PBEsol on r²SCAN geometries predicts that Au interstitial in a-Al2O3 (charge q = +1, average of all cells) (remark: not checked against measurements; a learned potential made the glass; a lower path may be missing) has an E_m for migration 10 Å away from the lowest-energy site of 3.14 eV.
HSE06 on r²SCAN geometries predicts that La interstitial in a-Si4O5N2 (charge q = +1, average of all cells) (remark: not checked against measurements; a learned potential made the glass; a lower path may be missing) has an E_m for migration 10 Å away from the lowest-energy site of 4.12 eV.
PBEsol on r²SCAN geometries gives a single Mn atom inserted into an amorphous SiCN:H network with 39 at.% H (charge q = 0, average of all cells) (remark: not checked against measurements; the glass is a bond-switching model; a lower path may be missing) an E_m for migration 10 Å away from the lowest-energy site of 2.65 eV.
PBEsol on r²SCAN geometries gives an extra Rh atom in amorphous SrTiO3 (charge +1, mean over cells) (remark: not checked against measurements; a learned potential made the glass) an E_m for migration 10 Å away from the lowest-energy site of 2.66 eV.
r2SCAN gives Zn interstitial in a-SnO2 (charge q = +2, average of all cells) (remark: not checked against measurements; a learned potential made the glass; may be too low, as a lower state was found) an E_m for migration 10 Å away from the lowest-energy site of 2.55 eV.
r2SCAN predicts that Ta interstitial in a-InGaZnO4 (charge q = +5, average of all cells) (remark: not checked against measurements; a learned potential made the glass; a saddle is unconfirmed; a lower path may be missing) has an E_m for migration 10 Å away from the lowest-energy site of 5.98 eV.
DD-PBE0 on r²SCAN geometries gives Ir interstitial in a-WO3 (charge q = +3, average of all cells) (remark: not checked against measurements; a learned potential made the glass; a saddle is unconfirmed; the glass settles at the lowest site, which raises the barrier; may be too low, as a lower state was found; a lower path may be missing) an E_m for migration 10 Å away from the lowest-energy site of 4.02 eV.
PBEsol on r²SCAN geometries predicts that Ni interstitial in a-Ta3N5 (charge q = 0, average of all cells) (remark: not checked against measurements; a learned potential made the glass; charge or spin leaves the guest in some cells; an electronic state is unsure) has an E_m for migration 10 Å away from the lowest-energy site of 1.45 eV.